Task: estimate the rev-vdW-DF2 result for CHCHCHC(ads) → CCHCHC(ads) + H(ads) on Al-terminated γ-TiAl(110) (remark: not checked against measurements).
Answer: reaction energy with each species adsorbed separately -0.34 eV